{"formula": "rhombohedral Pd2PtAg", "sg": "R-3m", "xc": "r2SCAN", "ρλ along the worst axis [×10⁻¹⁶ Ω m²]": 13.5, "degree of transport spin polarisation [%]": 9}